PBEsol with a finer k-mesh on r2SCAN+rVV10 geometries gives a ferroelectric Pca2_1 Hf0.5Zr0.5O2(001) film sandwiched between Ti-terminated TiN(111) electrodes under short-circuit conditions (8 cation planes thick, ordered alloy, rock-salt TiN strained to fit the film, abrupt single-domain model, polarization counted from cubic fluorite, with La in place of all the outermost cations and 1/2 O removed for each outermost cation at its top interface, at the bottom electrode) (remark: the same calculation in r2SCAN+rVV10 missed its lab check; sensitive to spin; includes any change in the interface's bonding) an n-type Schottky barrier for P away from the electrode relative to P toward it of 0.48 eV.

r2SCAN+rVV10 gives a single Fe adatom on bare α-quartz SiO2(0001), closed by siloxane bridges (remark: this method missed its lab check on barriers; a lower route may have been missed) a lowest-barrier direction's hop activation energy of 0.134 eV and a second-lowest directional hopping barrier for surface diffusion of 0.145 eV.

ωB97M-V/SMD//B3LYP-D4 predicts that the aqueous cleavage of the Si-O bond of Si(OH)-O at a corner of the cube Si8O12, whose other corners bear H (a cluster model of SiO2) by water (helped by H3PO4) (3 further explicit waters, etchant at 1 mol/L, an alternative to the lowest path found, direct path with no adduct) (remark: this method missed its lab check) has an overall free-energy barrier ΔG‡ (25 °C, largest climb from the reactants or any earlier minimum) of 97.1 kJ/mol.

HSE06 on r2SCAN+rVV10 geometries gives a free-standing (001) film of 3 cation layers cut from polar orthorhombic (Pca21) HfO2 (polar axis c, with 2 H2O taken up on each face and 1 × (H⁺ taken off on the positive face and H⁺ added on the negative face) per 26 Å² cell) (remark: not checked against measurements; the bare film is only metastable) a cumulative H2O adsorption energy per cell on the initially bare film (negative if energetically favoured) of -7.753 eV.

HSE06 ΔSCF predicts that a Zn atom (bonded to 4 O at 1.90 to 2.12 Å; 4.5 Å from the defect's centre; 3.6 Å into the amorphous In3GaZn2O8 from the interface) at an O vacancy (charge 0; 1.1 Å into the amorphous In3GaZn2O8 from the interface) in a stack of a-Al2O3/a-In3GaZn2O8 stack (remark: atoms' shifts narrowly missed their lab check; one small model of the interface; includes a wider rearrangement of the stack; atoms move off their sites) has a Zn 2p XPS peak shift toward higher binding energy from the average position inside the amorphous In3GaZn2O8 before the defect is introduced of 0.14 eV.

GGA-PBEsol predicts that pentatungsten trisilicide (W5Si3) (I4/mcm, no. 140) (W5Si3 structure, sheared on the (110) plane in the [1-11] direction, all other stresses zero) (remark: past the peak, where the crystal may have given way) has a Cauchy shear stress at 22.3% shear strain of 13.3 GPa.

RPBE//r2SCAN+rVV10 gives the etch step (*O)2(*SiCl)SiCl + Cl(g) → (*O)2SiCl2 + *SiCl• (Cl• breaking the Si-Si dimer bond; O inserted in two of its back bonds) on mono-Cl-terminated Si(100)-(2×1) (one Cl bonded to each dimer atom) (in-plane supercell area: 1.18 nm2) (remark: not checked against measurements; its electronic state is in doubt; without the halogen atom's spin-orbit coupling) a reaction energy with the separated reactants as the zero of energy of -1.32 eV.

r2SCAN+rVV10 on rev-vdW-DF2 geometries predicts that an ordered monolayer of the phosphonic acid C2H7O3P (R-PO(OH)2 → RPO3H* + ½ H2, R = ethyl) on pristine (110) face of RuAl (molecules packed at 3.19 per nm², 2 to a cell) (remark: not checked against measurements; r2SCAN+rVV10's magnetism here may be an artefact) has a SAM formation energy per molecule vs the unfunctionalized surface and gas-phase precursor (negative if exothermic) of -2.18 eV and a substrate workfunction (WF) before SAM deposition of 4.82 eV.